Calculated properties

We ran ωB97M-V//ωB97X-D3(BJ) on the gas-phase dipolar dissociation e⁻ + [LiF]2 → LiF⁺ + LiF⁻ + e⁻ (remark: not checked against measurements) and found that its minimum energy thermochemically required for the reaction at 0 K is 13.31 eV.
We ran r2SCAN-D4//ωB97X-D3(BJ) on the gas-phase ion-pair formation e⁻ + Hdmae → (CH3)2NCHCH2OH⁺ + H⁻ + e⁻ (parent molecule: 2-dimethylaminoethanol) (remark: not checked against measurements) and found that its minimum energy thermochemically required for the reaction at 0 K is 8.43 eV.
When the gas-phase electron-impact dissociative ionization CF3COF + e⁻ → F⁺ + CF3CO + 2e⁻ (parent molecule: trifluoroacetyl fluoride) is calculated with B2GP-PLYP-D3(BJ)//ωB97X-D3(BJ) (remark: this method's mean absolute error is over its lab check's limit), the minimum energy thermochemically required for the reaction at 0 K is 22.35 eV.
When dissociative electron attachment to gas-phase H2CS yielding CH2⁻ + S is calculated with CCSD(T)//ωB97X-D3(BJ) (remark: not checked against measurements), the minimum energy thermochemically required for the reaction at 0 K is 4.91 eV.
When the gas-phase dissociative ionization e⁻ + Ir(C5Me5)(C2H4) → Ir(C2H4) + C5Me5⁺ + 2 e⁻ is calculated with PBE0-D3(BJ)//ωB97X-D3(BJ) (remark: not checked against measurements), the minimum energy thermochemically required for the reaction at 0 K is 10.74 eV.
When the gas-phase dissociative ionization e⁻ + Ru(EtCp)Et(CO) → Ru(EtCp)(CO)⁺ + C2H5 + 2 e⁻ is calculated with PBE0-D3(BJ)//ωB97X-D3(BJ) (remark: not checked against measurements), the minimum energy thermochemically required for the reaction at 0 K is 9.19 eV.
We ran r2SCAN-D4//ωB97X-D3(BJ) on the gas-phase dissociative electron attachment e⁻ + Mo(dmae) → Mo⁻ + dmae (dmae: 2-dimethylaminoethoxo) (remark: not checked against measurements) and found that its minimum energy thermochemically required for the reaction at 0 K is 2.67 eV.
When the gas-phase electron-impact dissociative ionization SiOF(OH) + e⁻ → F⁺ + SiO(OH) + 2e⁻ is calculated with ωB97M-V//ωB97X-D3(BJ) (remark: not checked against measurements), the minimum energy thermochemically required for the reaction at 0 K is 23.74 eV.
When the gas-phase dissociative electron attachment e⁻ + VBr → V⁻ + Br is calculated with r2SCAN-D4//ωB97X-D3(BJ) (remark: not checked against measurements; includes a large, rough spin-orbit shift), the minimum energy thermochemically required for the reaction at 0 K is 3.44 eV.
When the gas-phase dissociative ionization e⁻ + SiMe2(OMe) → SiMe2⁺ + OCH3 + 2 e⁻ is calculated with CCSD(T)//ωB97X-D3(BJ) (remark: not checked against measurements), the minimum energy thermochemically required for the reaction at 0 K is 11.62 eV.
We ran PBE0-D3(BJ)//ωB97X-D3(BJ) on the gas-phase dissociative ionization e⁻ + TaCl4(SMe) → TaCl3(SMe) + Cl⁺ + 2 e⁻ (remark: not checked against measurements) and found that its minimum energy thermochemically required for the reaction at 0 K is 16.59 eV.
When the gas-phase ion-pair process e⁻ + GeH(OH) → GeH⁺ + OH⁻ + e⁻ is calculated with CCSD(T)//ωB97X-D3(BJ) (remark: not checked against measurements), the minimum energy thermochemically required for the reaction at 0 K is 10.29 eV.
We ran r2SCAN-D4//ωB97X-D3(BJ) on the reaction H3PO4(g) + e⁻ → PO(OH)2⁻(g) + OH(g) (parent molecule: phosphoric acid) (remark: not checked against measurements) and found that its minimum energy thermochemically required for the reaction at 0 K is 2.77 eV.
We ran ωB97M-V//ωB97X-D3(BJ) on the gas-phase dissociative ionization e⁻ + Zr(OMe)4(CO) → Zr(OMe)3(CO)⁺ + OCH3 + 2 e⁻ (remark: not checked against measurements) and found that its minimum energy thermochemically required for the reaction at 0 K is 9.85 eV.
When the dipolar dissociation (DD) channel e⁻ + VO(NH2)2 → O⁻ + [V(NH2)2]⁺ + e⁻ (gas phase) is calculated with PBE0-D3(BJ)//ωB97X-D3(BJ) (remark: not checked against measurements), the minimum energy thermochemically required for the reaction at 0 K is 11.90 eV.
When the gas-phase electron–YCl2I collision process yielding the YCl2⁺ fragment ion, a neutral I atom and 2 free electrons is calculated with PBE0-D3(BJ)//ωB97X-D3(BJ) (remark: not checked against measurements), the minimum energy thermochemically required for the reaction at 0 K is 10.41 eV.